Formula  System  Theory  Remark  Result
NO on m-HfO₂(1̄11) bearing 2.3 singly coordinated OH, 2.3 bridging OH and 2.3 molecular H₂O per nm²  molecular adsorbate, areal density 0.76 nm⁻²  rev-vdW-DF2//r2SCAN+rVV10  not checked against measurements  E_ads (negative for stable adsorption) -0.47 eV
OH-terminated α-cristobalite SiO₂(101) with 4.9 single Si-OH groups per nm²  band of the O-H stretch of hydrogen-bonded OH bonded to Al and Si (one mode per cell) at the reacting site after the step Al-O-H* + HfCl4 → Al-O-HfCl3* + HCl (earlier: AlMe3 monomer binds at O-H and loses Me as CH4, then H2O replaces the grafted group's Me with OH, releasing CH4 (twice)), slab model with a cell area of 1.6 nm²  rev-vdW-DF2  the product may have lower forms  average length of the stretching bonds 1.011 Å
(2×2)-O/Ru(0001), 0.25 ML in hcp hollow sites  band of the rock of CH3 bonded to C (mixed with the C-C stretch of CH bonded to two C and Pt; the lower in wavenumber of 2 such; one mode per cell) at the reacting site after the step Pt(MeCp)Me3 → Pt(MeCp)Me2* + Me*, slab model with a cell area of 1.0 nm²  r2SCAN+rVV10  not checked against measurements; the product may have lower forms  absolute IR intensity A per cell (E-field perpendicular to the surface) 0.1 km/mol